Calculations on CaIrZnSi2 (space group I-4m2, No. 119) with r2SCAN meta-GGA yield an absolute value of the nuclear quadrupole coupling constant of iridium of 239 MHz and a frequency of the uppermost Ir NQR line of 119 MHz. With r2SCAN meta-GGA, we obtain for Sc3Ir3Ge2B (space group P-62m) an absolute value of the nuclear quadrupole coupling constant of iridium of 319 MHz and a frequency of the uppermost Ir NQR line of 160 MHz. Calculations on a hydrogen interstitial defect in FeOCl-type TiNBr with r²SCAN+rVV10 with HSE06 band edges yield a trap level E_t − E_v (+/0) of 1.59 eV. Calculations on the amorphous Al0.8Zn0.2O1.4/4H-SiC interface with r2SCAN meta-GGA (remark: a learned potential made the glass) yield a mass density of the insulator of 3.286 g/cc and an optical dielectric constant of the insulator of 2.785. With G₀W₀@r²SCAN, plus r²SCAN's shift by spin-orbit coupling, we obtain for BiVO2(SeO3)2 (space group P21/c, No. 14) (single point on the r2SCAN geometry) a computed smallest valence-to-conduction band separation at the same k-point of 4.24 eV. With r²SCAN with HSE06 band edges, we obtain for a silicon dopant on an aluminum site in kyanite-type Al2GeO5 (space group P-1, No. 2) (2i site, fractional coordinates 0.04, 0.32, 0.3, growth regime where this defect forms most readily) a defect formation energy at mid-gap of 0.57 eV. With r2SCAN meta-GGA, we obtain for Mn5ZnGa4 (space group P4/mmm) an energy above hull (E_hull) of 17 meV/atom. Calculations on GaAs(110) with a Bi2SiO5(100) overlayer with r²SCAN+rVV10 with HSE06 band edges (remark: this method missed its lab check) yield a conduction-band edge of Bi2SiO5 above that of GaAs of -0.07 eV. Calculations on a barium self-interstitial in BaTi2O5 (space group Pnma, No. 62) (in the growth regime where the defect forms most readily) with r²SCAN with HSE06 band edges (remark: further charges may be stable) yield a defect formation energy at the valence band maximum (q = +2) of -1.39 eV and a defect formation energy at the valence band maximum (q = +1) of 2.48 eV. With r²SCAN+rVV10, we obtain for CoIrTe4 (space group P2/m) an absolute value of the nuclear quadrupole coupling constant of iridium of 84.3 MHz and a frequency of the uppermost Ir NQR line of 42.2 MHz. With r2SCAN meta-GGA, we obtain for NdAu3Al7 (space group R-3c, No. 167) an electric field gradient V_zz at Au of -6.41 ×10²¹ V/m², an asymmetry parameter of the electric field gradient at Au of 0.79, an absolute value of the nuclear quadrupole coupling constant of gold of 84.8 MHz and a frequency of the uppermost Au NQR line of 46.6 MHz. Calculations on an yttrium antisite on the vanadium site in scheelite-type YVO4 (in the growth regime where the defect forms most readily) with r²SCAN with HSE06 band edges yield a defect formation energy at mid-gap of 2.98 eV.